DFT results

Calculations on dicobalt hexacarbonyl tert-butylacetylene adsorbed on bare bixbyite Y2O3(111) (molecular adsorption, coverage 0.52 nm⁻²) with r²SCAN+rVV10 yield an E_def(surface) of 1.53 eV, a deformation energy of the adsorbate of 2.07 eV, an interaction energy of the deformed adsorbate and surface of -6.51 eV and a non-local dispersion part of the adsorption energy of -0.97 eV. Calculations on Mo(CO)4 adsorbed on the Si-terminated (112) surface of tetragonal MoSi2 with RPBE//rev-vdW-DF2 (remark: the same calculation in rev-vdW-DF2 missed its lab check; some starts fell apart, so it may be short-lived) yield an energy of formation from Mo(s), CH4(g), H2O(g) and H2(g) of 7.49 eV. Calculations on the Sn impurity on the (0001) surface of hexagonal elemental ruthenium (space group P6_3/mmc) (A-type step (close-packed, square microfacet) on the unreconstructed stepped (01-19) surface, terraces averaging 10.5 Å in width between alternating A- and B-type steps, substitutional Sn on a first-layer Ru site at the terrace center, 1 Sn per 8.1 Å of step length) with GGA-PBEsol (remark: converged only to about 0.04 eV) yield a work function minus that of the bare surface of -0.04 eV. Calculations on an O atom (bonded to 3 In and 1 Zn; 2.98 Å from the defect) at an O vacancy holding two H (charge +2; as one H on metal and a hydroxyl; the missing O was bonded to 1 In, 1 Ga and 2 Zn; nearest metals In at 1.8 Å, Zn at 2.0 Å, Zn at 2.2 Å, Ga at 2.4 Å and Zn at 3.6 Å) in amorphous 2:1:1 indium-gallium-zinc oxide with r²SCAN (remark: not checked against measurements; a learned potential made the glass; without the cell's charged background, about 0.2 eV higher per unit of positive charge; with the core hole its sign may differ) yield an initial-state O 1s core-level shift (CLS) from the mean O binding energy in the defect-free film of 0.05 eV and an initial-state O 1s core-level binding energy shift relative to the same atom in the defect-free structure of -0.03 eV. Calculations on Sr-doped polar orthorhombic HfO2 (Pca2₁) with Sr on 3.12% of cation sites and charge-compensating vacancies on 1.56% of O sites ((001) layer strained biaxially by +3%, random alloy modelled by a single Hf31SrO63 SQS, no domain walls, long axis as 1 and polarization direction as 3, fluorite taken as the nonpolar reference) with r²SCAN+rVV10 (remark: not checked against measurements) yield a stiffness tensor element c44 of 82 GPa, a stiffness tensor element c55 of 42 GPa and a stiffness tensor element c66 of 89 GPa. Calculations on P on W's site in 2H-WSe2 (space group P63/mmc) with G0W0 from r²SCAN + r²SCAN+rVV10 relaxation energies (remark: a less sure level; not converged with the cell's size; not checked against measurements) yield a (0/-) level relative to the valence band maximum of 0.56 eV. Calculations on the gas-phase reaction Ti(OiPr)4 + H2S → Ti(OiPr)3(SH) + iPrOH with ωB97M(2)//PBE0-D3(BJ) (remark: not checked against measurements; the saddle lies below the separated products; the barrier from the reactants' complex may be much higher) yield a ΔH‡ (298 K), one step, relative to separated reactants of 27.3 kJ mol⁻¹. Calculations on a surface O atom (bonded to H and 3 Mg, and to Mg of the adsorbate; donating an H bond to O; 0.3 Å above the adsorbate-free surface's top heavy atom) beside the adsorbed product of the step O-H* + O-Mg(C5H5)* → (O)2Mg* + CpH (earlier: MgCp2 binds at O-H and loses Cp as CpH) on hydroxylated (111) surface of MgO with a bridging OH coverage of 13.1 nm⁻² (adsorbed at a surface density of 1.09 × 10¹⁴ per cm²) with r²SCAN on r²SCAN+rVV10 geometries (remark: the product may have lower forms) yield a Bader charge on O in the ground state of -1.51 e and a QTAIM charge of O in the presence of the core hole, including the hole's charge of -0.90 e. With RPBE//rev-vdW-DF2, we obtain for the reaction Ni(CO)4(g) + 2 SiH3N(CH3)2(g) → NiSi2(s) + 2 CH3NCH2(g) + 4 CO(g) + 4 H2(g) (remark: this method missed its lab check, putting depositions too far uphill) an electronic energy of reaction of 4.07 eV, a reaction free energy ΔG(T = 200 °C, p_i = 1 bar for each gas) of -0.82 eV, a reaction free energy ΔG(T = 300 °C, p_i = 1 bar for each gas) of -1.70 eV and a reaction free energy ΔG(T = 400 °C, p_i = 1 bar for each gas) of -2.58 eV. With PBEsol (partly with r²SCAN force constants) + T-matrix and Boltzmann transport, we obtain for a C interstitial defect (C(i)) in diamond-cubic germanium (space group Fd-3m) (q = +1, S = 1/2, n_def = 1 × 10²⁰ cm⁻³, no scattering by free electrons or holes) (remark: the same calculation in r2SCAN missed its lab check on dopants that give free carriers; leaves out scattering by the defect's spin or reorientation; rough, as its electronic state depends on the k-points; the host's gap nearly or wholly closes in this functional; the force constants are rough; sensitive to a small gap between the defect's levels) a lattice thermal conductivity at room temperature with defect scattering from force-constant changes only (defect mass neglected) of 27.5 W m-1 K-1. With PBE0-D3(BJ)//ωB97X-D3(BJ), we obtain for the gas-phase EI fragmentation pathway Ru(CO)4(NH3) + e⁻ → [Ru(CO)4]⁺ + NH3 + 2e⁻ (remark: not checked against measurements) a thermochemical threshold E_th(0 K) of 8.38 eV. With r²SCAN, we obtain for nitrogen substituting for oxygen in amorphous gallium zinc oxide with Ga:Zn = 1:5 (O site originally coordinated by four Zn atoms at 1.93, 1.95, 1.95 and 2.02 Å) (remark: a learned potential made the glass; not checked against measurements, and a related check on crystals missed; the RPA puts such levels lower in energy; one site in one model) a (+/-) level's depth below the conduction band minimum of 1.07 eV. With r²SCAN, we obtain for a Ga atom (bonded to 4 O; 3.79 Å from the defect) at interstitial H (charge -1; as H on metal; nearest metals In at 1.8 Å, In at 2.6 Å, In at 3.2 Å, In at 3.4 Å and Ga at 3.4 Å) in amorphous 1:2:1 indium-gallium-zinc oxide (remark: not checked against measurements; a learned potential made the glass; usually not the lowest form at this charge; without the cell's charged background, about 0.2 eV higher per unit of positive charge; with the core hole its sign may differ) an initial-state Ga 1s core-level shift (CLS) from the mean Ga binding energy in the defect-free film of 0.38 eV and an initial-state Ga 1s core-level binding energy shift relative to the same atom in the defect-free structure of 0.12 eV. Calculations on a shorted PbZr0.5Ti0.5O3-based FeCAP (P4mm phase, (001) orientation) with Pt(001) electrodes (17 cation planes thick, ending in (Zr,Ti)O2, ordered alloy, fcc Pt strained to fit the film, abrupt single-domain model, planes counted from the interface that the polarization points away from) with r²SCAN+rVV10 (remark: not checked against measurements) yield a local density of states at the Fermi energy in cation plane 7 of 6.9e-07 per eV per cation, a local density of states at the Fermi energy in cation plane 8 of 7.5e-08 per eV per cation, a local density of states at the Fermi energy in cation plane 9 of 7.9e-07 per eV per cation, a local density of states at the Fermi energy in cation plane 10 of 5.3e-07 per eV per cation, a local density of states at the Fermi energy in cation plane 11 of 1.3e-05 per eV per cation and a local density of states at the Fermi energy in cation plane 12 of 9e-06 per eV per cation. Calculations on a Ti interstitial defect (Ti(i)) in bixbyite diindium trioxide with r²SCAN with HSE06 band edges + a polaron self-interaction correction (remark: a lower state may be missing; less sure for a partly filled d or f shell; an unsure finite-size correction; the host's gap may be too narrow) yield a (4+/3+) level relative to the valence band maximum of 1.74 eV and a (4+/3+) level's depth below the conduction band minimum of 0.87 eV. With optB88-vdW//r²SCAN+rVV10, we obtain for the reaction triazole → C2H2N3* + H* (by N-H scission, opening one of the surface's Si-O bonds; triazole = 1,2,4-triazole) on methylated amorphous SiO2 (a model of SiOCH), with 2.8 Si-CH3 and 1.4 OH per nm² (1.45 nm² cell) (remark: not checked against measurements; one patch of a glass that a learned potential made; the slab may have a lower form) a ΔE_r for forming the adsorbed products from the non-interacting reactants of 0.34 eV.